Computed values

When the (100) surface of C54 TiSi2 (Fddd) (8.4 Å film) is calculated with RPBE, the density of states within about 0.2 eV of the Fermi level is 0.637 states/eV per atom.
We ran PBE on Hg2STe (R3m) and found that its density of states within about 0.2 eV of the Fermi level is 0.072 states/eV per atom.
We ran PBE on ordered In0.5Al0.5Bi (11-20) (R-3m, no. 166) (d_slab = 6.4 Å) and found that its density of states within about 0.2 eV of the Fermi level is 0.760 states/eV per atom.
When TaMo3N4 (10-10) (P-3m1, no. 164) (d_slab = 7.4 Å) is calculated with r2SCAN, the density of states within about 0.2 eV of the Fermi level is 0.536 states/eV per atom.
We ran PBE on a (100)-oriented film of Al2Cd (parent-cubic {110} orientation, thickness of about 9 Å, with replacement of the outermost cadmium by indium) (remark: doubtful) and found that its density of states within about 0.2 eV of the Fermi level is 0.439 states/eV per atom.
When a (100)-oriented film of OsSb2 (roughly 9 Å in thickness, outermost Sb sites occupied by Bi) is calculated with LDA, the density of states within about 0.2 eV of the Fermi level is 0.721 states/eV per atom.
When the (11-20) surface of LaAuGe (P63mc) (4.5 Å film) is calculated with WC (remark: doubtful), the density of states within about 0.2 eV of the Fermi level is 0.374 states/eV per atom.
We ran r²SCAN+rVV10 on C54 TiGe2 (010) (d_slab = 8.5 Å) and found that its density of states within about 0.2 eV of the Fermi level is 0.479 states/eV per atom.
When a nanosheet of TiSSe (P3m1, no. 156) (1 monolayer) is calculated with optB88-vdW, the density of states within about 0.2 eV of the Fermi level is 0.246 states/eV per atom.
We ran RPBE on Li3Mg2 (010) (C2/m, no. 12) (d_slab = 9.6 Å) and found that its density of states within about 0.2 eV of the Fermi level is 0.452 states/eV per atom.
We ran PBEsol on CuNi3Sn2 (001) (Immm, no. 71) (d_slab = 6.4 Å) and found that its density of states within about 0.2 eV of the Fermi level is 0.895 states/eV per atom.
When PtPdSi2 (010) (P21/m, no. 11) (d_slab = 3.6 Å) is calculated with rev-vdW-DF2, the density of states within about 0.2 eV of the Fermi level is 0.617 states/eV per atom.
We ran PBE+D3(BJ) on CuSn4 (010) (Ccce, no. 68) (d_slab = 6.0 Å) and found that its density of states within about 0.2 eV of the Fermi level is 0.553 states/eV per atom.
When the (11-20) surface of PtCoO2 (R-3m) (5.7 Å film) is calculated with rev-vdW-DF2, the density of states within about 0.2 eV of the Fermi level is 0.627 states/eV per atom.
When PdSn4 (Ccce, no. 68) is calculated with r2SCAN, the density of states within about 0.2 eV of the Fermi level is 0.318 states/eV per atom.
When a (110) film of HfCd (about 9 Å thick ({100} on the underlying cubic axes)) is calculated with r2SCAN, the density of states within about 0.2 eV of the Fermi level is 0.754 states/eV per atom.
When the (100) surface of AlBP2 (C2/m) (17.6 Å film) is calculated with LDA, the density of states within about 0.2 eV of the Fermi level is 0.156 states/eV per atom.
We ran PBEsol on the (100) surface of LuOs2Si2 (I4/mmm) (6.2 Å film) and found that its density of states within about 0.2 eV of the Fermi level is 0.758 states/eV per atom.
We ran LDA on Zr2CN (11-20) (R-3m, no. 166) (d_slab = 9.8 Å) and found that its density of states within about 0.2 eV of the Fermi level is 0.425 states/eV per atom.
When NbSnS4 (P2/m, no. 10) is calculated with PBE+D3(BJ), the density of states within about 0.2 eV of the Fermi level is 0.443 states/eV per atom.
We ran PBE on CoNiGeSi (100) (P21, no. 4) (d_slab = 13.7 Å) and found that its density of states within about 0.2 eV of the Fermi level is 0.456 states/eV per atom.
When WCo (11-20) (P-6m2, no. 187) (d_slab = 4.0 Å) is calculated with PBEsol, the density of states within about 0.2 eV of the Fermi level is 1.278 states/eV per atom, the spin polarisation near the Fermi level is -14.93 % and the largest spin moment on one atom is 1.174 μB.
When a (0001)-oriented film of CrSn2 (roughly 10 Å in thickness, outermost Cr sites occupied by W) is calculated with PBE, the density of states within about 0.2 eV of the Fermi level is 0.696 states/eV per atom, the spin polarisation near the Fermi level is -0.96 % and the largest spin moment on one atom is 2.701 μB.
We ran rVV10 on ZrN (P63/mmc, no. 194) and found that its density of states within about 0.2 eV of the Fermi level is 0.262 states/eV per atom and its mean Fermi velocity is 4.647 10⁵ m/s.